Crystal	Space group	Method	Result	measured
braunite Mn7SiO12	-	PBE0	formation energy -2.10 eV per atom	formation enthalpy = -2.2076 eV/atom (braunite, 298.15 K)
hcp elemental ruthenium	P6_3/mmc	r²SCAN0	TD 613 K	Debye temperature = 600 K (hexagonal)